{"formula": "hexagonal TaSe2", "sg": "P-6m2", "case": "vanadium incorporated on the Ta sublattice (site 1 of 3), 1 in 12", "xc": "DFT (r2SCAN)", "remark": "doubtful: the cells may be in different spin or electronic states, so their differences needn't come from the stated change", "electronic density of states near the Fermi level (within about 0.4 eV) [states/eV per atom]": 0.369, "degree of spin polarisation around EF [%]": 1.33, "net spin magnetization integrated over the cell [μ_B]": 0.779}
{"formula": "rhombohedral Hf3NbMn8", "sg": "R3m", "case": "neutral Mn vacancy (site 3 of 4), 36-atom cell", "xc": "DFT (PBEsol)", "electronic density of states near the Fermi level (within about 0.4 eV) [states/eV per atom]": 1.268, "degree of spin polarisation around EF [%]": 17.33, "net spin magnetization integrated over the cell [μ_B]": 12.53, "max. atomic spin moment ms [μ_B]": 0.945}
{"formula": "rhombohedral WCr7", "sg": "R-3m", "xc": "DFT (r2SCAN)", "electronic density of states near the Fermi level (within about 0.4 eV) [states/eV per atom]": 0.690}
{"formula": "Sc4RhPd2In", "sg": "R-3m", "case": "neutral In-on-Pd antisite, 32-atom cell", "xc": "EV93", "electronic density of states near the Fermi level (within about 0.4 eV) [states/eV per atom]": 0.674}
{"formula": "monoclinic ZrTiN", "sg": "C2/m", "xc": "vdW-DF3-opt2", "electronic density of states near the Fermi level (within about 0.4 eV) [states/eV per atom]": 0.774}
{"formula": "orthorhombic Ti5NbAl6", "sg": "Immm", "case": "Zn incorporated on the Al sublattice (next to 4 Al, 2 Nb and 6 Ti), 1 in 18", "xc": "hybrid DFT (HSE06)", "electronic density of states near the Fermi level (within about 0.4 eV) [states/eV per atom]": 0.529}
{"formula": "CsCl-type CoAl", "xc": "DFT (r2SCAN)", "electronic density of states near the Fermi level (within about 0.4 eV) [states/eV per atom]": 0.455}
{"formula": "BaMg9Al3", "sg": "C2/m", "case": "Cu substituting for Mg (10-fold site), 1 in 36", "xc": "r2SCAN+SOC", "remark": "doubtful", "electronic density of states near the Fermi level (within about 0.4 eV) [states/eV per atom]": 0.386}
{"formula": "ReAgF6", "sg": "R-3", "case": "neutral F interstitial, 32-atom cell", "xc": "DFT (PBEsol)", "electronic density of states near the Fermi level (within about 0.4 eV) [states/eV per atom]": 0.453, "degree of spin polarisation around EF [%]": 99.09, "net spin magnetization integrated over the cell [μ_B]": 7, "max. atomic spin moment ms [μ_B]": 1.039}
{"formula": "purple plague (AuAl2)", "case": "Pb incorporated on the Al sublattice, 1 in 16", "xc": "DFT (LDA)", "electronic density of states near the Fermi level (within about 0.4 eV) [states/eV per atom]": 0.283}
{"formula": "tetragonal BaAuAl6", "sg": "P4/mmm", "xc": "r2SCAN+SOC", "electronic density of states near the Fermi level (within about 0.4 eV) [states/eV per atom]": 0.241}
{"formula": "monoclinic Ta6Nb2CN3", "sg": "P2/m", "xc": "hybrid DFT (HSE06)", "electronic density of states near the Fermi level (within about 0.4 eV) [states/eV per atom]": 0.342}
{"formula": "tetragonal Ni2AuIn", "sg": "P4/mmm", "case": "Cu incorporated on the Au sublattice, 1 in 8", "xc": "DFT (PBEsol)", "remark": "doubtful: the average over energy may be far from the value at the Fermi level itself, and can even change the other way", "electronic density of states near the Fermi level (within about 0.4 eV) [states/eV per atom]": 0.562}
{"formula": "rock-salt ScSe", "sg": "Fm-3m", "case": "Cl substituting for Se, 1 in 16", "xc": "r2SCAN+SOC", "electronic density of states near the Fermi level (within about 0.4 eV) [states/eV per atom]": 0.633}
{"formula": "rhombohedral Pt3Sn4", "sg": "R-3m", "xc": "optB88-vdW", "electronic density of states near the Fermi level (within about 0.4 eV) [states/eV per atom]": 0.333}
{"formula": "CaSc2In9", "sg": "P4/mmm", "xc": "DFT (LDA)", "electronic density of states near the Fermi level (within about 0.4 eV) [states/eV per atom]": 0.493}
{"formula": "Ta4ScV7", "sg": "Cmm2", "case": "close pair", "xc": "hybrid DFT (HSE06)", "remark": "doubtful: the average over energy may be far from the value at the Fermi level itself, and can even change the other way", "electronic density of states near the Fermi level (within about 0.4 eV) [states/eV per atom]": 0.976}
{"formula": "trigonal Zr6FeBi2", "sg": "P31m", "case": "Sn incorporated on the Bi sublattice, 1 in 6", "xc": "r2SCAN+SOC", "remark": "doubtful: the cells may differ in a second way, such as a distortion that only some of them made, so their differences needn't come from the stated change", "electronic density of states near the Fermi level (within about 0.4 eV) [states/eV per atom]": 0.874}
{"formula": "cubic Hf3Zn3N", "sg": "Fd-3m", "case": "La incorporated on the Hf sublattice, 1 in 12", "xc": "hybrid DFT (HSE06)", "electronic density of states near the Fermi level (within about 0.4 eV) [states/eV per atom]": 0.476}
{"formula": "trigonal In2AlN2As", "sg": "P3m1", "case": "S incorporated on the As sublattice, 1 in 4", "xc": "DFT (r2SCAN)", "electronic density of states near the Fermi level (within about 0.4 eV) [states/eV per atom]": 0.065}
{"formula": "CSi3", "sg": "Pmmn", "xc": "HSE12s", "electronic density of states near the Fermi level (within about 0.4 eV) [states/eV per atom]": 0.035}
{"formula": "monoclinic SnGe11", "sg": "Pm", "case": "neutral Ge vacancy (site 11 of 11), 24-atom cell", "xc": "DFT (r2SCAN)", "electronic density of states near the Fermi level (within about 0.4 eV) [states/eV per atom]": 0.160}
{"formula": "tetragonal SrFeRhAs2", "sg": "I-4m2", "xc": "r2SCAN+rVV10+SOC", "electronic density of states near the Fermi level (within about 0.4 eV) [states/eV per atom]": 0.461}
{"formula": "TaNi3", "sg": "Fmmm", "xc": "DFT (PBEsol)", "electronic density of states near the Fermi level (within about 0.4 eV) [states/eV per atom]": 0.442}